Calculated properties

crystal, case, method, remark, result
Si(CH3)2(OH)* → Si(CH3)(OH)* + CH3* on Ru(0001), -, harmonic transition-state theory on r2SCAN+rVV10//rev-vdW-DF2, the same calculation in rev-vdW-DF2 missed its lab check on barriers, "log10 k_f(200 °C) in s⁻¹ 10.0; log10 k_f(300 °C) in s⁻¹ 10.5; log10 k_f(400 °C) in s⁻¹ 10.8; log10 of the reverse rate constant in s⁻¹ at 300 °C, per site at unit coverages 6.1"
splitting of chemisorbed SiF2I2 into adsorbed SiF2I and an iodine adatom on Si-terminated C54-type TiSi2(111), -, harmonic transition-state theory on RPBE//rev-vdW-DF2, "the reactant is unbound in this method, so this means little", log10 k_f(200 °C) in s⁻¹ 8.7; log10 k_f(300 °C) in s⁻¹ 9.4; log10 k_f(400 °C) in s⁻¹ 9.8
the reaction CH3NH2* → CH3* + NH2* on Ru/Si-terminated CsCl-type RuSi(110), -, harmonic transition-state theory on rev-vdW-DF2, this method missed its lab check on barriers, "log10 k_f(200 °C) in s⁻¹ -10.0; log10 k_f(300 °C) in s⁻¹ -6.0; log10 k_f(400 °C) in s⁻¹ -3.2; log10 of the reverse rate constant in s⁻¹ at 300 °C, per site at unit coverages -3.4; log10 of the reaction probability per gas-surface collision at 300 °C -13.3"
step HCOOH* + Cl* → HCOO* + HCl* on Mo(110) with a preadsorbed Cl coverage of 8.0 nm⁻², periodic surface cell of 1.12 square nanometres, harmonic transition-state theory on optB88-vdW//rev-vdW-DF2, "the same calculation in rev-vdW-DF2 missed its lab check on clean surfaces' barriers; the layer rearranges into a higher form than its reference, and a lower one may exist; the barrier may be far too high, as the path may not begin at the reactant's lowest pose; may be too fast, as any rise to the separated fragments isn't counted", log10 of the forward rate constant in site⁻¹ s⁻¹ at 200 °C and unit coverages 3.1; log10 of the forward rate constant in site⁻¹ s⁻¹ at 300 °C and unit coverages 5.1; log10 of the forward rate constant in site⁻¹ s⁻¹ at 400 °C and unit coverages 6.5
decomposition of surface-bound CH2CH to surface-bound CH2 and CH on silicon-terminated NiSi2(111), -, harmonic transition-state theory on RPBE//rev-vdW-DF2, -, "log10 k_f(200 °C) in s⁻¹ -10.2; log10 k_f(300 °C) in s⁻¹ -6.3; log10 k_f(400 °C) in s⁻¹ -3.6; log10 of the reverse rate constant in s⁻¹ at 300 °C, per site at unit coverages 4.6"
CF3CHO* → CF3CO* + H* on Rh(111), -, harmonic transition-state theory on optB88-vdW//rev-vdW-DF2, the same calculation in rev-vdW-DF2 missed its lab check on barriers, "log10 k_f(200 °C) in s⁻¹ 10.4; log10 k_f(300 °C) in s⁻¹ 10.8; log10 k_f(400 °C) in s⁻¹ 11.1; log10 of the reverse rate constant in s⁻¹ at 300 °C, per site at unit coverages 6.3; log10 of the reaction probability per gas-surface collision at 300 °C 0.0"
"Al(C2H5)2Cl(a) → Al(C2H5)Cl(a) + C2H5(a), RhAl(110), Al/Rh termination", -, harmonic transition-state theory on optB88-vdW//rev-vdW-DF2, the same calculation in rev-vdW-DF2 missed its lab check on barriers, "log10 k_f(200 °C) in s⁻¹ 10.0; log10 k_f(300 °C) in s⁻¹ 10.6; log10 k_f(400 °C) in s⁻¹ 10.9; log10 of the reverse rate constant in s⁻¹ at 300 °C, per site at unit coverages 7.9; log10 of the reaction probability per gas-surface collision at 300 °C 0.0"
Co(CO)2* → Co(CO)* + CO* on Co(0001), -, harmonic transition-state theory on r2SCAN+rVV10//rev-vdW-DF2, the same calculation in rev-vdW-DF2 missed its lab check on barriers, "log10 k_f(200 °C) in s⁻¹ 11.1; log10 k_f(300 °C) in s⁻¹ 11.4; log10 k_f(400 °C) in s⁻¹ 11.7; log10 of the reverse rate constant in s⁻¹ at 300 °C, per site at unit coverages 12.2"